When Mo2VReTe8 (Imm2) (-2% biaxial strain in the (010) plane) is calculated with rev-vdW-DF2 (remark: doubtful), the mean electron effective mass is 0.55 m_e.